Computed values

With r2SCAN+rVV10, we obtain for the reaction F* + H* → HF(g) (recombinative desorption) at two bonded surface atoms (Si-F and Ge-H) on otherwise H-covered Si(110) (1.25 nm² cell) an outward dipole moment of the cell at the transition state relative to the unreacted surface of 0.08 e Å, a net Hirshfeld charge on the reacting Ge centre at the saddle point of -0.09 e, a net Hirshfeld charge on the reacting Si centre at the saddle point of 0.13 e, a net Hirshfeld charge on the reacting F centre at the saddle point of -0.09 e, a net Hirshfeld charge on the reacting H centre at the saddle point of 0.10 e and a shift in the cell's dipole toward the vacuum after the step and purge of any gaseous product, referenced to the pre-step surface of 0.04 e Å. With r2SCAN+rVV10, we obtain for the etch step (*Si)2(*SiBr)SiBr + HCl(g) → (*Si)2SiBrCl + *SiHBr (HCl breaking the Si-Si dimer bond) on Si(100)-(2×1), with one Br on each dimer atom (1.18 nm² cell) an outward dipole moment of the cell at the TS relative to the unreacted surface of -0.12 e Å, a TS Hirshfeld charge (reacting Cl atom) of -0.20 e, a TS Hirshfeld charge (reacting H atom) of -0.05 e and an out-of-plane dipole change per cell with the reaction products still adsorbed (relative to the surface before reaction, positive outwards) of 0.00 e Å. With r2SCAN+rVV10, we obtain for the etch step (*O)2SiF2 + HCl(g) + H2O(g) → (*O)SiClF2 + *OH + H2O(g) (HCl breaking the Si-O back bond, with H2O as the proton's relay) on low-quartz SiO₂ (0001) surface covered with geminal silanols at 9.7 OH groups per nm² (supercell cross-section 1.44 nm²) a shift in the out-of-plane dipole per cell relative to the pre-step surface (positive toward vacuum, after reaction and loss of any volatile product) of 0.04 e Å. With r2SCAN+rVV10, we obtain for the etch step (*N)3Si(NH2) + HF(g) + HF(g) → (*N)3SiF + HF(g) + NH3(g) (HF replacing NH2, with a second HF as the proton's relay) on a-Si₃N₄ surface at coverages of 4.3 nm⁻² for NH₂ and 4.3 nm⁻² for NH (Si site with initial Si-N bond lengths of 1.72, 1.75, 1.77 and 1.77 Å, cleavage of the 1.72 Å bond, 1.16 nm² surface cell) (remark: one patch of a glass that a learned potential made; one site of one small amorphous model; the saddle covers only a later part of the step; the surface is metastable, as it has a lower form) an outward dipole moment of the cell at the TS relative to the unreacted surface of -0.08 e Å, a TS Hirshfeld charge (reacting Si atom) of 0.52 e and a TS Hirshfeld charge (reacting N atom) of -0.21 e. With r2SCAN+rVV10, we obtain for the etch step (*N)2(*NCl)GaCl → the surface without it + GaCl(g) (GaCl leaving; once the site has reacted with 1 Cl2) on bare GaN(10-10) (0.99 nm² cell) a shift in the out-of-plane dipole per cell relative to the pre-step surface (positive toward vacuum, after reaction and loss of any volatile product) of 0.25 e Å. Calculations on the etch step (*Ge)GeH3 + H(g) → *Ge• + GeH4(g) (H• breaking the last Ge-Ge back bond; once the site has reacted with 2 H2) on Ge(111):H (1 H per top Ge) (supercell cross-section 1.25 nm²) with r2SCAN+rVV10 (remark: may include the relief of strain in an etched pit) yield a shift in the out-of-plane dipole per cell relative to the pre-step surface (positive toward vacuum, after reaction and loss of any volatile product) of 0.03 e Å. Calculations on the etch step SOCl2(g) → Cl (on 1 Mg) + SOCl (on 2 Mg and 1 O) (SOCl2 breaking its S-Cl bond) on pristine MgO(100) (supercell cross-section 1.41 nm²) with r2SCAN+rVV10 yield an out-of-plane dipole change per cell with the reaction products still adsorbed (relative to the surface before reaction, positive outwards) of -0.93 e Å. With r2SCAN+rVV10, we obtain for the etch step (*NH)2(*O)SiF + HCl(g) → (*NH)(*O)SiClF + *NH2 (HCl breaking the Si-N back bond) on amorphous Si2N2O with 1.7 NH2, 3.4 OH and 3.4 NH per nm² (at the Si that starts bonded to F at 1.59, O at 1.64, N at 1.69 and N at 1.71 Å, whose 1.71 Å bond breaks, 1.18 nm² cell) (remark: one patch of a glass that a learned potential made; one site of one small amorphous model; the saddle covers only a later part of the step; the surface is metastable, as it has a lower form) an outward dipole moment of the cell at the TS relative to the unreacted surface of -0.57 e Å, a TS Hirshfeld charge (reacting N atom) of -0.20 e, a TS Hirshfeld charge (reacting Si atom) of 0.51 e, a TS Hirshfeld charge (reacting Cl atom) of -0.30 e and a TS Hirshfeld charge (reacting H atom) of 0.10 e.